Computed values

formula; case; theory; remark; decadic logarithm of the reactive sticking coefficient at 300 °C in the absence of blocking by the layer
N2H4* → 2 NH2* on Cp-precovered Ru(0001) (1.3 Cp/nm²); A = 1.59 nm²; harmonic transition-state theory on r2SCAN+rVV10//rev-vdW-DF2; "the same calculation in rev-vdW-DF2 missed its lab check on clean surfaces' barriers; any barrier to entering the layer is left out"; 0.0
the reaction N2H4* → 2 NH2* on Mo(110) precovered with 7.1 NH per nm²; 1.12 nm² cell; harmonic transition-state theory on r2SCAN+rVV10//rev-vdW-DF2; "the same calculation in rev-vdW-DF2 missed its lab check on clean surfaces' barriers; the layer has a lower arrangement that the search missed; the search may have missed a lower arrangement of the layer; any barrier to entering the layer is left out"; 0.0